Simulation summary

| formula | symmetry | system | theory | remark | result |
|---|---|---|---|---|---|
| initial complex of MoO2Cl2 with AlH3 on the gas-phase ligand-exchange pathway to MoH(O)2Cl + AlH2Cl | - | singlet | ωB97X-D3(BJ) | - | S − ΣS(free reactants) at 298 K, 1 bar -145.9 J/(mol K); Mo–Al bond length (additional bond between the reactants) 2.81 Å; Mayer bond order (MBO) of the additional Mo–Al bond linking the reactants 0.26; O–Al bond length (additional bond between the reactants) 1.81 Å; Mayer bond order (MBO) of the additional O–Al bond linking the reactants 0.75; Hirshfeld charge of the first reactant fragment -0.07 e |
| gas-phase dissociative electron capture by ZnCl(OAc) producing the rearrangement ion [Zn(OAc)]⁻ and a free Cl atom | - | - | ωB97M-V//ωB97X-D3(BJ) | not checked against measurements | reaction threshold energy from thermochemistry at 0 K 2.65 eV |
| magnesium aluminum oxide spinel | - | Cl_{O}, with the pure elements as reservoirs | rev-vdW-DF2 with HSE06 band edges | not converged with the cell's size; not checked against measurements | formation energy for EF in the middle of the band gap 4.00 eV; favoured charge state with the Fermi energy at the middle of the band gap 1 e |
| TiSi2(001) (Strukturbericht C54, clean surface) | - | C atom (bonded to 2 C and F) of intact adsorbed hexafluorobutadiene, coverage 0.64 per nm² | RPBE ΔSCF on r2SCAN+rVV10 geometries | its lab check passed, but had no case like this; the thin slab distorts; the surface is metastable, as it has a lower form; at best metastable, as a reacted form is lower | C 1s core-level binding energy relative to EF (calibrated against one experimental peak) 287.25 eV |
| SiClI3_ad → SiI3_ad + Cl_ad on RhSi(011) (MnP-type, Si-terminated, axes b < a < c) | - | - | harmonic transition-state theory on RPBE//rev-vdW-DF2 | the path may rise further; only an estimate, as no saddle converged; a reactant or product has no intact minimum; the reactant is unbound in this method, so this means little | log10 kf(200 °C) in s⁻¹ 12.2; log10 kf(300 °C) in s⁻¹ 12.2; log10 kf(400 °C) in s⁻¹ 12.3 |
| bare Ru(0001) slab | - | reaction CoCp(CO)2 → Co(C5H5)(CO)* + CO* (CoCp(CO)2 = dicarbonyl(cyclopentadienyl)cobalt) at a full inhibitor layer of aniline (bound by aniline → C6H6N* + ½ H2; 1.9 per nm²), less one molecule per cell,, 1.57 nm² cell, gas at 10 Pa | transition-state theory on rev-vdW-DF2//r2SCAN+rVV10 | not checked against measurements; the product can fall back, so it assumes a further step that takes 1 s; with estimated vibrations | log10 of the site-normalised net rate (s⁻¹) at 150 °C, parallel reactions not considered 3.9; log10 of the site-normalised net rate (s⁻¹) at 250 °C, parallel reactions not considered 3.3; log10 of the site-normalised net rate (s⁻¹) at 350 °C, parallel reactions not considered 2.8 |
| free-standing (001) slab of polar orthorhombic (Pca21) ZrO2 with 8 cation layers | - | polar axis c, with 1 × (F⁻ added on the positive face and O replaced by F on the negative face) per 27 Å² cell | HSE06 on r2SCAN+rVV10 geometries | not checked against measurements; the k-mesh can miss a band edge | ionization energy at the positive polar face 7.20 eV; IE of the P⁻ face 8.06 eV; P+ surface electron affinity 2.28 eV; electron affinity of the negative polar surface 3.14 eV; calculated band-gap energy (counting any surface states) 4.92 eV |
| isolated Fe⁰–Fe⁰ atom pair | - | lowest electronic state found, head-on collision, by centre-of-mass energy | scalar-relativistic MP2 | not checked against measurements; far from CCSD(T), as second order isn't enough | closest-approach distance at 1 eV 1.267 Å; closest-approach distance at 3 eV 1.246 Å; closest-approach distance at 10 eV 1.186 Å; closest-approach distance at 30 eV 1.074 Å |
| gaseous bis(cyclopentadienyl)ruthenium (RuCp2) | - | Ru atom (bonded to 10 C), isolated molecule | PBEsol ΔSCF on r2SCAN+rVV10 geometries | its lab check passed, but lacked some of these elements; its calibration, in a metal, may not carry over; less sure for a transition metal in a compound | Ru 3d5/2 BE (vs. E_vac, one-point calibration to experiment) 285.72 eV |
| amorphous In2O3 | - | O atom (neighbours In at 2.04 Å (which has 5 O), In at 2.06 Å (6 O), In at 2.09 Å (5 O)), defect-free, quenched sample 2, 1 eV broadening, energy scale calibrated to ZnO's measured peak | r2SCAN with a full core hole | such values missed their lab check; a learned potential made the glass | O K-edge onset energy (σ = 0.25 Mb) 531.35 eV; center of gravity of the O K-edge absorption from 528 to 548 eV 538.26 eV; location of the 1st of 2 maxima in the O K-edge absorption cross-section 533.8 eV; photon energy of O K-edge absorption peak 2 of 2 537.7 eV |
| bare amorphous InGaZnO4 | - | recoil ejection of O from the surface, kick along the outward normal to the O atom, which has 1 O-In and 1 O-Ga bonds to the surface and is outermost, 1.16 nm² cell at 0 K | DFT (r2SCAN) | a learned potential made the glass | O–In bond length to the surface before the recoil 2.01 Å; O–Ga bond length to the surface before the recoil 1.79 Å; Bader charge on the kicked O atom before the kick -1.15 e; avg. Bader charge (bonded Ga neighbors, pre-kick) 1.84 e; avg. Bader charge (bonded In neighbors, pre-kick) 1.80 e |
| a single W adatom on bare Si(100), with buckled dimers (p(2×2)) | - | - | r2SCAN+rVV10 | this method missed its lab check on barriers; it lies within the top layers, so is no ordinary adatom; assumes that the spin changes freely along the path | lowest-barrier direction's hop activation energy 1.979 eV |
| cobalt disilicide | Fm-3m, No. 225 | Pt_{i} | r2SCAN + defect scattering theory | not checked against measurements | specific residual resistivity (dilute limit) 6.80 μΩ cm per at.% |
| CNH2 on Al/Sc-terminated Al3Sc(111) | - | - | rev-vdW-DF2 | - | minimum adsorbate–surface C–Al distance 1.98 Å; minimum adsorbate–surface C–Sc distance 2.28 Å; minimum adsorbate–surface N–Sc distance 2.29 Å; C-N bond length of the adsorbed species 1.42 Å; N-H bond length of the adsorbed species 1.02 Å |
| a-Si3N4 slab terminated by NH2 (4.3 nm⁻²) and NH (4.3 nm⁻²) | - | reaction Mo(CO)6 → MoC6O6(NH2)* (in which the surface's Si-N bond parts, with what it took from the surface in brackets) at a full inhibitor layer of butanoic acid (bound by nPrCOOH + NH2* → C4H7O2* + NH3; 4.3 per nm²), less one molecule per cell,, 1.16 nm² cell | r2SCAN+rVV10 | one patch of a glass that a learned potential made; the slab has a lower form | qB(reacting Si, TS) from Bader charge analysis 3.17 e; qB(reacting N, TS) from Bader charge analysis -1.64 e; qB(reacting C, TS) from Bader charge analysis 0.92 e; qB(reacting O, TS) from Bader charge analysis -1.28 e |
| bulk Ir | Fm-3m | etch reaction Ir(s) + 2 HCl(g) + PMe3(g) → IrCl2(PMe3)(g) + H2(g) | rev-vdW-DF2//r2SCAN+rVV10 | only r2SCAN+rVV10 has a lab check's verdict | overall reaction energy, normalised to the number of atoms removed 0.86 eV |
| reaction AlH(CH3)2* → AlH(CH3)* + CH3* on Al/Ni-terminated NiAl(110) precovered with 8.5 CO per nm² | - | 0.94 nm² cell | harmonic transition-state theory on optB88-vdW//rev-vdW-DF2 | the same calculation in rev-vdW-DF2 missed its lab check on clean surfaces' barriers; the layer rearranges into a higher form than its reference, and a lower one may exist | log10 of the backward rate constant in site⁻¹ s⁻¹ at 300 °C and unit coverages 9.9 |
| oxygen-vacancy–fluorine complex near the interface of an amorphous HfO2 film on amorphous InGaZn4O7 | - | 0.9 Å into the amorphous InGaZn4O7 from interface 2 | hybrid DFT (HSE06) | one site in one model; not checked against measurements | binding energy versus interstitial F 6.1 Å into amorphous InGaZn4O7, positive if bound, n-type limit with EF at the a-InGaZn4O7 CBM 1.55 eV |
| a Si dangling bond (backed by three Si) near the interface of SiO2 on Si0.75Ge0.25(001) strained to Si | - | 0.8 Å into the Si0.75Ge0.25 from interface 2, total charge 0, reaction: Si-F + H2O → Si-OH + HF | RPBE | one path at one site in one model; may include a change elsewhere in the stack; not checked against measurements | forward barrier height 0.66 eV; reverse activation energy 0.31 eV; reaction energy (negative = exothermic) 0.35 eV |
| Sn(NMe2)4 adsorbed on hydroxylated monoclinic HfO2(-111), with 2.3 terminal OH and 2.3 bridging OH per nm² | - | coverage 0.76 per nm², intact | r2SCAN+rVV10 | at best metastable, as a reacted form is lower in r2SCAN+rVV10 | shortest N-Hf bond length between adsorbate and surface 2.38 Å; shortest Sn-O bond length between adsorbate and surface 2.36 Å; largest Δr(Sn–N) upon adsorption 0.125 Å; largest Δr(C–N) upon adsorption 0.032 Å; largest Δr(C–H) upon adsorption -0.014 Å |
| gaseous HfCl3(NHtBu)⁻ | - | doublet, anion of: (tert-butylamido)trichlorohafnium | ωB97X-D3(BJ) | - | Hf–Cl distance (center to ligand) 2.447 Å; hafnium–nitrogen distance 2.055 Å; smallest chlorine–hafnium–chlorine angle 95 °; θ_max(Cl–Hf–Cl) 147 °; minimum bond angle θ(Cl–Hf–N) 92 °; maximum Cl-Hf-N angle 136 ° |
| transition state in the aqueous oxidation of the Si-Ge bond of Si(GeH3)(OH)2-GeH3 (a cluster model of SiGe) by H2SO5 | - | 3 further explicit waters, etchant at 1 mol/L, its parts already together, one-step oxidation; at this point: Si-O forms, Ge-O forms, Si-Ge breaks, O-O breaks and 2 H transfers | B3LYP-D4/C-PCM | a structure keeps a stray imaginary mode | silicon–germanium separation along the bond to the leaving group 2.480 Å; imaginary frequency magnitude 539 cm^-1; silicon–oxygen separation along the forming bond 2.065 Å; angle between the forming bond and the leaving-group bond 73 ° |
| In-Ga-O in the amorphous phase (In:Ga at. ratio 1:1) | - | In atom (neighbours O at 2.11, 2.17, 2.20, 2.22, 2.22 and 2.22 Å; nearest metal Ga at 3.02 Å; 5.08 Å from the defect) at an O vacancy (charge +1; the missing O was bonded to 1 In and 2 Ga; nearest metals Ga at 1.8 Å, Ga at 1.9 Å, In at 2.3 Å, In at 3.5 Å and Ga at 3.6 Å) | DFT (r2SCAN) | a learned potential made the glass; this form is never the stable one in HSE06 | s-projected atomic spin population (PAW sphere) 0.002 electrons; on-site p spin magnetisation within the PAW radius 0.001 electrons; d spin density integrated over the atom's PAW sphere 0.001 electrons |
| hydroxylated α-cristobalite SiO2(101) with 4.9 single silanols per nm², after adsorption of 0.6 HCl per nm² | - | 1.63 nm² cell | r2SCAN+rVV10 | - | avg. Bader partial charge prior to modification, surface Si binding 1 added Cl 3.35 e; ⟨q_Bader⟩ after modification, surface Si coordinated by 1 added Cl 3.30 e; mean d(Si–O) of intact back bonds, pre-modification, surface Si receiving 1 added Cl 1.617 Å; dbb(Si–O), mean over intact back bonds, after modification, surface Si bonded to 1 added Cl 1.609 Å |
| V_O defect in the TiN(001)–a-Al2O3–TiN(001) sandwich | - | 5.3 Å from the electrode's outer plane at interface 2, in the amorphous Al2O3, at a site bonded to 3 Al, 8.6×10¹³ per cm² | DFT (r2SCAN) | one site in one model | defect charge state q at the Fermi level of the electrode 0.00 e; shortest Al···Al distance across the vacancy site 2.67 Å |
| amorphous In-Ga-Zn oxide (In:Ga:Zn = 2:1:1) | - | O atom (bonded to 3 In and 1 Zn; 3.08 Å from the defect) at an O vacancy holding one H (charge +1; as H on metal; the missing O was bonded to 3 In and 1 Zn; nearest metals In at 1.9 Å, In at 2.5 Å, Zn at 2.6 Å, In at 2.7 Å and In at 3.3 Å) | LAK on r2SCAN geometries | such values missed their lab check; a learned potential made the glass; includes a lasting rearrangement of the glass | C_Q(¹⁷O) 2.65 MHz |
| pseudomorphic Re film on W(110) | - | - | r2SCAN+rVV10 | this method missed its lab check on wetting | film growth energy per atom for ML 1 with unstrained bulk metal as the reference (negative sign = wetting) -0.02 eV; ΔE per atom for adding monolayer 2 from unstrained bulk metal 0.19 eV; ΔE per atom for adding monolayer 3 from unstrained bulk metal 0.22 eV; Δγ for the first monolayer, bulk-metal reference -0.04 J m-2; adsorption energy per atom of the first monolayer, free-atom reference (positive = exothermic) 7.98 eV; E_buried − E_overlayer per film atom, for the first monolayer under the top substrate layer 0.26 eV |
| the reactant complex of the gas-phase protolysis Rh(Me-amd)(CO)2 + HCOOH → Rh(HCOO)(CO)2 + HMe-amd | - | singlet; HMe-amd: N,N'-dimethylacetamidine, Me-amd: N,N'-dimethylacetamidinate | PW6B95-D3(BJ)//ωB97X-D3(BJ) | not checked against measurements | ΔH_298 with respect to the isolated reactants -42.3 kJ/mol |
| Ru(EtCp)2 adsorbed on Ru/Si-terminated CsCl-type RuSi(110) | - | - | r2SCAN+rVV10//rev-vdW-DF2 | the same calculation in rev-vdW-DF2 missed its lab check | surface binding energy of the adsorbate, Eb (negative if bound) -1.07 eV; formation energy relative to Ru(s), CH4(g) and H2(g) 14.78 eV |
| wurtzite zinc(II) oxide | P63mc, No. 186 | Bi_{Zn}, charge +1 | PBEsol (partly with r2SCAN force constants) + T-matrix | not checked against measurements; the defect's scattering is probably a little low; a weak resonance can come from the cell's size | resonant frequency of phonon–defect scattering 1.4 THz |
| Cl⁻ coordination to aqueous [SnCl4(H2O)2] forming [SnCl5(H2O)]⁻ with loss of H2O | - | - | LC-ωPBE-D3(BJ)/SMD//B3LYP-D4 with no outer waters | the same calculation in ωB97M-V/SMD missed its lab check; the method's mean absolute error on like measurements is 8.8 log units | log K for binding at 25 °C 10.6 |
| orthorhombic Hf0.5Zr0.5O2(100) slab supported on non-crystalline SiO2 | - | Zr atom (bonded to 6 O at 2.01 to 2.29 Å; 2.2 Å from the defect's centre; 3.7 Å into the orthorhombic Hf0.5Zr0.5O2 from the interface) at an O vacancy (charge +1; spin moment 1 μB; 3.0 Å into the orthorhombic Hf0.5Zr0.5O2 from the interface) in a stack | HSE06 ΔSCF | atoms' shifts narrowly missed their lab check; one small model of the interface; the alloy is an ordered stand-in; the mean of any spin-split line; includes a move of the unpaired electrons, which photoemission may not show | Zr 3d core-level shift relative to the same atom in the defect-free structure -0.86 eV |